Calculated properties

crystal  space group  system  method  remark  result
MoSi2 (molybdenum disilicide)  I4/mmm  C11b structure, [001] tension at a constant hydrostatic pressure of 8 GPa, other stress components relaxed, stress and strain relative to the hydrostatic state  r²SCAN  past the first instability in r2SCAN  minimum phonon frequency over q-points commensurate with a small supercell at a tensile strain of 12.5% (excluding acoustic modes at Γ, imaginary given as negative) -3.29 THz; minimum phonon frequency over q-points commensurate with a small supercell at a tensile strain of 15% (excluding acoustic modes at Γ, imaginary given as negative) -4.53 THz; minimum phonon frequency over q-points commensurate with a small supercell at a tensile strain of 17.5% (excluding acoustic modes at Γ, imaginary given as negative) -5.31 THz
LiTaO3 (lithium tantalate)  R3c  LiNbO3-type, uniaxial tension along [2-1-10], other stress components relaxed  r²SCAN  -  minimum phonon frequency over q-points commensurate with a small supercell at a tensile strain of 7.5% (excluding acoustic modes at Γ, imaginary given as negative) 2.82 THz
C (carbon)  Fd-3m  under uniaxial tension along [221], all other stress components relaxed  r²SCAN  -  minimum phonon frequency over q-points commensurate with a small supercell at a tensile strain of 12.5% (excluding acoustic modes at Γ, imaginary given as negative) 14.18 THz
BAs (boron arsenide)  F-43m  under uniaxial tension along [100], all other stress components relaxed  r²SCAN  -  minimum phonon frequency over q-points commensurate with a small supercell at a tensile strain of 27.5% (excluding acoustic modes at Γ, imaginary given as negative) 3.37 THz
W (tungsten)  Im-3m  stretched along [111] with all other stress components relaxed to a constant 4 GPa hydrostatic pressure, stress and strain in excess of their hydrostatic values  r²SCAN  -  minimum phonon frequency over q-points commensurate with a small supercell at a tensile strain of 22.5% (excluding acoustic modes at Γ, imaginary given as negative) 2.32 THz
Ga2O3 (gallium oxide)  C2/m  β-gallia-type structure, axes b < c < a, β = 104°, in hydrostatic tension  r²SCAN  -  lowest phonon frequency on a small supercell's q-grid at mean linear strain ε = 3% (zone-centre acoustic modes omitted, negative for an unstable mode) 3.16 THz
Al3Sc (scandium trialuminide)  Pm-3m  L1_2 structure, uniaxial tension along [100], all other stress components relaxed  r²SCAN  past the first instability in r2SCAN  minimum phonon frequency over q-points commensurate with a small supercell at a tensile strain of 15% (excluding acoustic modes at Γ, imaginary given as negative) -2.21 THz; minimum phonon frequency over q-points commensurate with a small supercell at a tensile strain of 25% (excluding acoustic modes at Γ, imaginary given as negative) -5.16 THz
MgO (magnesium oxide)  Fm-3m  (111)[-1-12] shear loading, all other σij = 0  r²SCAN  past the first instability in r2SCAN  min. phonon freq. (17.5% shear strain, small-supercell q-points, excl. Γ acoustic modes, imaginary if < 0) -3.42 THz; min. phonon freq. (21% shear strain, small-supercell q-points, excl. Γ acoustic modes, imaginary if < 0) -4.99 THz
CaF2 (calcium fluoride)  Fm-3m  fluorite structure, uniaxial tension along [110], all other stress components relaxed  r²SCAN  past the first instability in r2SCAN  minimum phonon frequency over q-points commensurate with a small supercell at a tensile strain of 12.5% (excluding acoustic modes at Γ, imaginary given as negative) -1.43 THz; minimum phonon frequency over q-points commensurate with a small supercell at a tensile strain of 20% (excluding acoustic modes at Γ, imaginary given as negative) -3.76 THz
Mo (molybdenum)  Im-3m  under [100] uniaxial compressive stress  r²SCAN  -  minimum phonon frequency over q-points commensurate with a small supercell at a compressive strain of 10% (excluding acoustic modes at Γ, imaginary given as negative) 3.45 THz
RuSi (ruthenium monosilicide)  Pm-3m  under uniaxial tension along [100], all other stress components relaxed  r²SCAN  past the first instability in r2SCAN  minimum phonon frequency over q-points commensurate with a small supercell at a tensile strain of 8.8% (excluding acoustic modes at Γ, imaginary given as negative) -1.00 THz; minimum phonon frequency over q-points commensurate with a small supercell at a tensile strain of 10% (excluding acoustic modes at Γ, imaginary given as negative) -2.49 THz
RuAl (ruthenium aluminide)  Pm-3m  under uniaxial tension along [100], all other stress components relaxed  r²SCAN  -  minimum phonon frequency over q-points commensurate with a small supercell at a tensile strain of 15% (excluding acoustic modes at Γ, imaginary given as negative) 1.94 THz
SiO2  P3121  α-quartz structure, in tension along [0001], other stresses relaxed  r²SCAN  -  minimum phonon frequency over q-points commensurate with a small supercell at a tensile strain of 30% (excluding acoustic modes at Γ, imaginary given as negative) 2.27 THz; minimum phonon frequency over q-points commensurate with a small supercell at a tensile strain of 42.5% (excluding acoustic modes at Γ, imaginary given as negative) 2.28 THz; minimum phonon frequency over q-points commensurate with a small supercell at a tensile strain of 45% (excluding acoustic modes at Γ, imaginary given as negative) 2.13 THz
NiAl (nickel monoaluminide)  Pm-3m  relaxed (110)[001] shear, constant hydrostatic P = 8 GPa, stress and strain measured from the pressurized state  r²SCAN  past the first instability in r2SCAN  min. phonon freq. (21% shear strain, small-supercell q-points, excl. Γ acoustic modes, imaginary if < 0) -1.56 THz
AuAl2  Fm-3m  fluorite-type structure, in shear on (001) along [100], other stresses relaxed  r²SCAN  the structure may change to another form before the highest stress  min. phonon freq. (17.5% shear strain, small-supercell q-points, excl. Γ acoustic modes, imaginary if < 0) 1.01 THz
InP (indium phosphide)  F-43m  stretched along [111] with all other stress components relaxed to a constant 8 GPa hydrostatic pressure, stress and strain in excess of their hydrostatic values  r²SCAN  -  minimum phonon frequency over q-points commensurate with a small supercell at a tensile strain of 20% (excluding acoustic modes at Γ, imaginary given as negative) 1.07 THz
CdTe (cadmium telluride)  F-43m  under uniaxial tension along [110], all other stress components relaxed  r²SCAN  -  minimum phonon frequency over q-points commensurate with a small supercell at a tensile strain of 20% (excluding acoustic modes at Γ, imaginary given as negative) 0.74 THz
Ir  Fm-3m  in compression along [100], other stresses relaxed  r²SCAN  past the first instability in r2SCAN  minimum phonon frequency over q-points commensurate with a small supercell at a compressive strain of 10% (excluding acoustic modes at Γ, imaginary given as negative) -1.35 THz; minimum phonon frequency over q-points commensurate with a small supercell at a compressive strain of 12% (excluding acoustic modes at Γ, imaginary given as negative) -2.73 THz
ZrN (zirconium nitride)  Fm-3m  under uniaxial tension along [100], all other stress components relaxed  r²SCAN  -  minimum phonon frequency over q-points commensurate with a small supercell at a tensile strain of 5% (excluding acoustic modes at Γ, imaginary given as negative) 2.97 THz; minimum phonon frequency over q-points commensurate with a small supercell at a tensile strain of 7.5% (excluding acoustic modes at Γ, imaginary given as negative) 2.14 THz
TiN (titanium nitride)  Fm-3m  (111)[-1-12] shear loading, all other σij = 0  r²SCAN  -  min. phonon freq. (14% shear strain, small-supercell q-points, excl. Γ acoustic modes, imaginary if < 0) 1.70 THz
Si3N4 (silicon nitride)  P63/m  β-Si3N4-type phase, compressive loading in the [0001] direction, remaining stresses relaxed to zero  r²SCAN  -  minimum phonon frequency over q-points commensurate with a small supercell at a compressive strain of 10% (excluding acoustic modes at Γ, imaginary given as negative) 6.08 THz
AlN (aluminum nitride)  P63mc  hexagonal wurtzite, shear plane (10-10), shear direction [-12-10], cell otherwise free to deform  r²SCAN  -  min. phonon freq. (21% shear strain, small-supercell q-points, excl. Γ acoustic modes, imaginary if < 0) 4.85 THz
HfO2 (hafnium oxide)  P21/c  baddeleyite phase, a < b < c, β = 100°, equibiaxial tensile strain in the (010) plane, relaxed along the plane normal  r²SCAN  -  lowest phonon frequency at 4% biaxial strain (small-supercell wavevectors, translational modes excluded, negative if imaginary) 2.39 THz
WSi2 (tungsten disilicide)  I4/mmm  C11b phase, under uniaxial tensile stress along [110]  r²SCAN  -  minimum phonon frequency over q-points commensurate with a small supercell at a tensile strain of 10% (excluding acoustic modes at Γ, imaginary given as negative) 2.11 THz
Al2O3  R-3c  corundum-type structure, in tension along [10-11], other stresses relaxed  r²SCAN  -  minimum phonon frequency over q-points commensurate with a small supercell at a tensile strain of 12.5% (excluding acoustic modes at Γ, imaginary given as negative) 2.66 THz
Ta (tantalum)  Im-3m  tensile axis [111], superimposed isotropic tension held at 2 GPa, remaining stresses relaxed, with the hydrostatically expanded crystal as the stress and strain reference  r²SCAN  the structure may change to another form before the highest stress; past the first instability in r2SCAN  minimum phonon frequency over q-points commensurate with a small supercell at a tensile strain of 20% (excluding acoustic modes at Γ, imaginary given as negative) -0.35 THz; minimum phonon frequency over q-points commensurate with a small supercell at a tensile strain of 32.5% (excluding acoustic modes at Γ, imaginary given as negative) -1.78 THz
TaN (tantalum nitride)  P-6m2  WC prototype, relaxed (0001)[1-100] shear at constant hydrostatic pressure P = −2 GPa, stress and strain referenced to the unsheared state at that pressure  r²SCAN  -  min. phonon freq. (14% shear strain, small-supercell q-points, excl. Γ acoustic modes, imaginary if < 0) 3.19 THz
Ru (ruthenium)  P63/mmc  under [0001] uniaxial compressive stress  r²SCAN  -  minimum phonon frequency over q-points commensurate with a small supercell at a compressive strain of 14% (excluding acoustic modes at Γ, imaginary given as negative) 0.44 THz
SiC  P63mc  4H polytype, in compression along [0001], other stresses relaxed  r²SCAN  -  minimum phonon frequency over q-points commensurate with a small supercell at a compressive strain of 18% (excluding acoustic modes at Γ, imaginary given as negative) 4.19 THz; minimum phonon frequency over q-points commensurate with a small supercell at a compressive strain of 21.5% (excluding acoustic modes at Γ, imaginary given as negative) 4.47 THz; minimum phonon frequency over q-points commensurate with a small supercell at a compressive strain of 22% (excluding acoustic modes at Γ, imaginary given as negative) 4.26 THz
Al (aluminum)  Fm-3m  relaxed (111)[11-2] shear, constant hydrostatic P = 4 GPa, stress and strain measured from the pressurized state  r²SCAN  past the first instability in r2SCAN  min. phonon freq. (17.5% shear strain, small-supercell q-points, excl. Γ acoustic modes, imaginary if < 0) -1.72 THz
Si (silicon)  Fd-3m  (111)[11-2] shear loading, all other σij = 0  r²SCAN  -  min. phonon freq. (28% shear strain, small-supercell q-points, excl. Γ acoustic modes, imaginary if < 0) 3.51 THz
Pt (platinum)  Fm-3m  (001)[110] shear loading, all other σij = 0  r²SCAN  a lower, probably false magnetic state was set aside  min. phonon freq. (3.5% shear strain, small-supercell q-points, excl. Γ acoustic modes, imaginary if < 0) 1.91 THz